Calculated properties

Ru(EtCp)2 adsorbed on α-cristobalite SiO2(101) with 2.4 OSiMe3 and 2.4 OH per nm² (molecularly adsorbed at 0.61 per nm²) was studied in r²SCAN+rVV10 (remark: one of several forms of this termination), where its E_def,surf equals 0.09 eV, its E_def(adsorbate) equals 0.06 eV, its interaction energy of the strained adsorbate and surface in the distortion/interaction analysis equals -0.79 eV and its non-local van der Waals contribution to the adsorption energy equals -0.52 eV.

Within r²SCAN+rVV10, CF3COOH on an initially clean (110) surface of RuAl (molecularly adsorbed at 1.00 per nm²) is found to have an E_def,surf of 0.19 eV, an E_def(adsorbate) of 2.67 eV, an interaction energy of the strained adsorbate and surface in the distortion/interaction analysis of -4.27 eV and a non-local van der Waals contribution to the adsorption energy of -0.41 eV.

Within r²SCAN+rVV10, SiHCl3 on an otherwise clean Ru(0001) surface (molecularly adsorbed at 0.99 per nm²) (remark: at best metastable, as a reacted form is lower in r2SCAN+rVV10) is found to have an E_def,surf of 0.09 eV, an E_def(adsorbate) of 0.01 eV, an interaction energy of the strained adsorbate and surface in the distortion/interaction analysis of -0.88 eV, a non-local van der Waals contribution to the adsorption energy of -0.57 eV, a ΔZPE of adsorption of 0.01 eV and a highest-frequency harmonic mode of the adsorbate of 2287 1/cm.

H2O on the bare Si(111) (2×2) adatom–rest-atom surface (molecularly adsorbed at 0.65 per nm²) was studied in r²SCAN+rVV10, where its E_def,surf equals 0.05 eV, its E_def(adsorbate) equals 0.01 eV, its interaction energy of the strained adsorbate and surface in the distortion/interaction analysis equals -0.42 eV, its non-local van der Waals contribution to the adsorption energy equals -0.08 eV, its ΔZPE of adsorption equals 0.07 eV and its highest-frequency harmonic mode of the adsorbate equals 3797 1/cm.

AlEt3 adsorbed on bare θ-TaN(0001), ending in Ta (molecularly adsorbed at 1.12 per nm²) was studied in r²SCAN+rVV10 (remark: the surface is metastable, as it has a lower form), where its E_def,surf equals 0.19 eV, its E_def(adsorbate) equals 0.68 eV, its interaction energy of the strained adsorbate and surface in the distortion/interaction analysis equals -3.93 eV and its non-local van der Waals contribution to the adsorption energy equals -0.83 eV.

NMe3 adsorbed on bare Mo(110) (molecularly adsorbed at 0.89 per nm²) was studied in r²SCAN+rVV10, where its E_def,surf equals 0.10 eV, its E_def(adsorbate) equals 0.06 eV, its interaction energy of the strained adsorbate and surface in the distortion/interaction analysis equals -1.51 eV and its non-local van der Waals contribution to the adsorption energy equals -0.45 eV.

Within r²SCAN+rVV10, MoF6 adsorbed on bare Rh(111) (coverage 1.01 per nm², intact) is found to have an E_def,surf of 0.16 eV, an E_def(adsorbate) of 4.51 eV, an interaction energy of the strained adsorbate and surface in the distortion/interaction analysis of -6.11 eV and a non-local van der Waals contribution to the adsorption energy of -0.59 eV.

InCl3 adsorbed on the hydroxylated anatase TiO2 (001) surface (4.7 terminal OH nm⁻²) (molecularly adsorbed at 0.78 per nm²) was studied in r²SCAN+rVV10 (remark: the real surface's reconstruction is left out), where its E_def,surf equals 0.42 eV, its E_def(adsorbate) equals 0.24 eV, its interaction energy of the strained adsorbate and surface in the distortion/interaction analysis equals -2.40 eV, its non-local van der Waals contribution to the adsorption energy equals -0.29 eV, its ΔZPE of adsorption equals 0.02 eV and its highest-frequency harmonic mode of the adsorbate equals 353 1/cm.

Within r²SCAN+rVV10, Ta(NMe2)5 adsorbed on bare C54-TiSi2(001) (molecularly adsorbed at 0.64 per nm²) (remark: the thin slab distorts; the surface is metastable, as it has a lower form; at best metastable, as a reacted form is lower in r2SCAN+rVV10) is found to have an E_def,surf of 0.05 eV, an E_def(adsorbate) of 0.17 eV, an interaction energy of the strained adsorbate and surface in the distortion/interaction analysis of -1.80 eV and a non-local van der Waals contribution to the adsorption energy of -0.90 eV.

NH3 on fluorinated α-Al2O3(0001) (5.1 terminal and 5.1 bridging F per nm²) (molecularly adsorbed at 0.73 per nm²) was studied in r²SCAN+rVV10 (remark: a bond of the surface opens), where its E_def,surf equals 1.05 eV, its E_def(adsorbate) equals 0.00 eV, its interaction energy of the strained adsorbate and surface in the distortion/interaction analysis equals -2.76 eV, its non-local van der Waals contribution to the adsorption energy equals -0.15 eV, its ΔZPE of adsorption equals 0.15 eV and its highest-frequency harmonic mode of the adsorbate equals 3512 1/cm.

H-capped diamond(111) (one H on every first-layer C) with adsorbed H2O (molecularly adsorbed at 1.14 per nm²) was studied in r²SCAN+rVV10, where its E_def,surf equals 0.00 eV, its E_def(adsorbate) equals 0.00 eV, its interaction energy of the strained adsorbate and surface in the distortion/interaction analysis equals -0.13 eV, its non-local van der Waals contribution to the adsorption energy equals -0.07 eV, its ΔZPE of adsorption equals 0.02 eV and its highest-frequency harmonic mode of the adsorbate equals 3883 1/cm.

CoCp2 adsorbed on bare Pt(111) (coverage 0.94 per nm², intact) was studied in r²SCAN+rVV10 (remark: the program warned about an electronic state; at best metastable, as a reacted form is lower in r2SCAN+rVV10), where its E_def,surf equals 0.04 eV, its E_def(adsorbate) equals 0.26 eV, its interaction energy of the strained adsorbate and surface in the distortion/interaction analysis equals -2.43 eV and its non-local van der Waals contribution to the adsorption energy equals -0.66 eV.

Within r²SCAN+rVV10, H2O adsorbed on 4H-SiC(000-1), with one H on each top C atom (coverage 1.02 per nm², intact) is found to have an E_def,surf of 0.01 eV, an E_def(adsorbate) of 0.00 eV, an interaction energy of the strained adsorbate and surface in the distortion/interaction analysis of -0.17 eV, a non-local van der Waals contribution to the adsorption energy of -0.08 eV, a ΔZPE of adsorption of 0.04 eV and a highest-frequency harmonic mode of the adsorbate of 3879 1/cm.

SiH(NMe2)3 adsorbed on bare NiAl(110) (coverage 1.08 per nm², intact) was studied in r²SCAN+rVV10 (remark: at best metastable, as a reacted form is lower in r2SCAN+rVV10), where its E_def,surf equals 0.22 eV, its E_def(adsorbate) equals 0.75 eV, its interaction energy of the strained adsorbate and surface in the distortion/interaction analysis equals -2.04 eV and its non-local van der Waals contribution to the adsorption energy equals -0.73 eV.

Within r²SCAN+rVV10, SiH2 adsorbed on hydroxylated m-ZrO2(-111), 4.5 bridging OH nm⁻² (molecularly adsorbed at 0.75 per nm²) (remark: a bond of the surface opens) is found to have an E_def,surf of 0.93 eV, an E_def(adsorbate) of 0.09 eV, an interaction energy of the strained adsorbate and surface in the distortion/interaction analysis of -3.76 eV, a non-local van der Waals contribution to the adsorption energy of -0.15 eV, a ΔZPE of adsorption of 0.17 eV and a highest-frequency harmonic mode of the adsorbate of 2102 1/cm.

Within r²SCAN+rVV10, Zr(NEtMe)4 adsorbed on β-Si3N4(0001) with 6.0 NH2 and 6.0 NH per nm² (molecularly adsorbed at 0.67 per nm²) is found to have an E_def,surf of 0.03 eV, an E_def(adsorbate) of 0.14 eV, an interaction energy of the strained adsorbate and surface in the distortion/interaction analysis of -1.12 eV and a non-local van der Waals contribution to the adsorption energy of -0.70 eV.

SiH4 on hydroxyl-covered monoclinic HfO2 (-111) with μ1-OH, bridging OH and H2O densities of 2.3, 2.3 and 2.3 nm⁻², respectively (molecularly adsorbed at 0.76 per nm²) was studied in r²SCAN+rVV10, where its E_def,surf equals 0.03 eV, its E_def(adsorbate) equals 0.02 eV, its interaction energy of the strained adsorbate and surface in the distortion/interaction analysis equals -0.43 eV, its non-local van der Waals contribution to the adsorption energy equals -0.21 eV, its ΔZPE of adsorption equals 0.05 eV and its highest-frequency harmonic mode of the adsorbate equals 2290 1/cm.

Within r²SCAN+rVV10, atomic H adsorbed on bare Ge(111), with adatoms and rest atoms (2×2) (areal density of adsorbates: 0.60 nm⁻²) (remark: the gap nearly closes, so it's sensitive to the cell and method) is found to have an E_def,surf of 0.60 eV, an interaction energy of the strained adsorbate and surface in the distortion/interaction analysis of -3.30 eV, a non-local van der Waals contribution to the adsorption energy of -0.01 eV, a ΔZPE of adsorption of 0.20 eV and a highest-frequency harmonic mode of the adsorbate of 2032 1/cm.

SiF2 adsorbed on Si0.5Ge0.5(100)-(2×1), with one H on each dimer atom (coverage 0.82 per nm², intact) was studied in r²SCAN+rVV10 (remark: one random arrangement of the alloy; at best metastable, as a reacted form is lower in r2SCAN+rVV10), where its E_def,surf equals 0.10 eV, its E_def(adsorbate) equals 0.03 eV, its interaction energy of the strained adsorbate and surface in the distortion/interaction analysis equals -0.61 eV, its non-local van der Waals contribution to the adsorption energy equals -0.20 eV, its ΔZPE of adsorption equals 0.03 eV and its highest-frequency harmonic mode of the adsorbate equals 779 1/cm.

Within r²SCAN+rVV10, ZnEt2 adsorbed on bare α-MoO3(010) (coverage 0.77 per nm², intact) (remark: the program warned about an electronic state; the gap nearly closes, so it's sensitive to the cell and method; at best metastable, as a reacted form is lower in r2SCAN+rVV10) is found to have an E_def,surf of 0.55 eV, an E_def(adsorbate) of 1.33 eV, an interaction energy of the strained adsorbate and surface in the distortion/interaction analysis of -2.84 eV and a non-local van der Waals contribution to the adsorption energy of -0.35 eV.

Within r²SCAN+rVV10, bis(N,N'-diisopropylacetamidinato)cobalt adsorbed on bare Cu(111) (molecularly adsorbed at 0.67 per nm²) (remark: partly dissociated, with a bond stretched by over 18%) is found to have an E_def,surf of 0.38 eV, an E_def(adsorbate) of 1.89 eV, an interaction energy of the strained adsorbate and surface in the distortion/interaction analysis of -4.17 eV and a non-local van der Waals contribution to the adsorption energy of -1.63 eV.

Within r²SCAN+rVV10, SiMe3(NHSiMe3) adsorbed on bare MgO(100) (molecularly adsorbed at 0.71 per nm²) is found to have an E_def,surf of 0.01 eV, an E_def(adsorbate) of 0.06 eV, an interaction energy of the strained adsorbate and surface in the distortion/interaction analysis of -0.79 eV and a non-local van der Waals contribution to the adsorption energy of -0.46 eV.

B2H6 adsorbed on a free monolayer of MoS2, with one top S in 16 missing (coverage 0.72 per nm², intact) was studied in r²SCAN+rVV10, where its E_def,surf equals 0.00 eV, its E_def(adsorbate) equals 0.00 eV, its interaction energy of the strained adsorbate and surface in the distortion/interaction analysis equals -0.26 eV and its non-local van der Waals contribution to the adsorption energy equals -0.19 eV.

Within r²SCAN+rVV10, H2 on hydroxylated wurtzite ZnO(0001) (5.6 bridging OH/nm²) (molecularly adsorbed at 0.92 per nm²) (remark: the slab has an unscreened polarization field) is found to have an E_def,surf of 0.00 eV, an E_def(adsorbate) of 0.00 eV, an interaction energy of the strained adsorbate and surface in the distortion/interaction analysis of -0.10 eV, a non-local van der Waals contribution to the adsorption energy of -0.05 eV, a ΔZPE of adsorption of 0.05 eV and a highest-frequency harmonic mode of the adsorbate of 4325 1/cm.

Within r²SCAN+rVV10, OH adsorbed on bare InP(110) (coverage 0.68 per nm², intact) is found to have an E_def,surf of 1.64 eV, an E_def(adsorbate) of 0.00 eV, an interaction energy of the strained adsorbate and surface in the distortion/interaction analysis of -3.88 eV, a non-local van der Waals contribution to the adsorption energy of -0.10 eV, a ΔZPE of adsorption of 0.13 eV and a highest-frequency harmonic mode of the adsorbate of 3583 1/cm.

hexafluorobutadiene adsorbed on hydroxylated hexagonal La2O3(0001), with 10.0 OH per nm² (coverage 0.83 per nm², intact) was studied in r²SCAN+rVV10 (remark: one of several forms of this termination; the surface is metastable, as it has a lower form; a bond of the surface opens), where its E_def,surf equals 2.82 eV, its E_def(adsorbate) equals 4.33 eV, its interaction energy of the strained adsorbate and surface in the distortion/interaction analysis equals -8.87 eV and its non-local van der Waals contribution to the adsorption energy equals -0.45 eV.

trisilylamine adsorbed on TiN(111), with a full layer of O in the places of the next N, and H on one O in three (molecularly adsorbed at 1.08 per nm²) was studied in r²SCAN+rVV10 (remark: an idealized termination), where its E_def,surf equals 0.02 eV, its E_def(adsorbate) equals 0.11 eV, its interaction energy of the strained adsorbate and surface in the distortion/interaction analysis equals -0.80 eV and its non-local van der Waals contribution to the adsorption energy equals -0.43 eV.

ethyl mercaptan adsorbed on the clean (111) surface of iridium (molecularly adsorbed at 0.98 per nm²) was studied in r²SCAN+rVV10, where its E_def,surf equals 0.12 eV, its E_def(adsorbate) equals 0.05 eV, its interaction energy of the strained adsorbate and surface in the distortion/interaction analysis equals -1.87 eV and its non-local van der Waals contribution to the adsorption energy equals -0.43 eV.

Within r²SCAN+rVV10, HfI4 on an otherwise clean W(110) surface (molecularly adsorbed at 0.88 per nm²) (remark: partly dissociated, with a bond stretched by over 18%) is found to have an E_def,surf of 0.23 eV, an E_def(adsorbate) of 3.83 eV, an interaction energy of the strained adsorbate and surface in the distortion/interaction analysis of -9.58 eV, a non-local van der Waals contribution to the adsorption energy of -1.26 eV, a ΔZPE of adsorption of 0.01 eV and a highest-frequency harmonic mode of the adsorbate of 192 1/cm.

BCl3 adsorbed on hydroxylated β-Ga2O3(010), with 5.8 terminal OH and 5.8 bridging OH per nm² (coverage 0.73 per nm², intact) was studied in r²SCAN+rVV10 (remark: a bond of the surface opens), where its E_def,surf equals 1.92 eV, its E_def(adsorbate) equals 2.26 eV, its interaction energy of the strained adsorbate and surface in the distortion/interaction analysis equals -5.82 eV, its non-local van der Waals contribution to the adsorption energy equals -0.36 eV, its ΔZPE of adsorption equals 0.03 eV and its highest-frequency harmonic mode of the adsorbate equals 1077 1/cm.

Within r²SCAN+rVV10, HF adsorption on fluorinated bixbyite In2O3(111), F coverage 10.1 nm⁻² (molecularly adsorbed at 0.56 per nm²) (remark: one of several forms of this termination) is found to have an E_def,surf of 0.58 eV, an E_def(adsorbate) of 0.41 eV, an interaction energy of the strained adsorbate and surface in the distortion/interaction analysis of -2.18 eV, a non-local van der Waals contribution to the adsorption energy of -0.12 eV, a ΔZPE of adsorption of 0.06 eV and a highest-frequency harmonic mode of the adsorbate of 1836 1/cm.

Within r²SCAN+rVV10, GaEt3 adsorbed on bare CoSi2(111), ending in a Si-Co-Si trilayer (coverage 0.91 per nm², intact) (remark: at best metastable, as a reacted form is lower in r2SCAN+rVV10) is found to have an E_def,surf of 0.01 eV, an E_def(adsorbate) of 0.39 eV, an interaction energy of the strained adsorbate and surface in the distortion/interaction analysis of -1.26 eV and a non-local van der Waals contribution to the adsorption energy of -0.61 eV.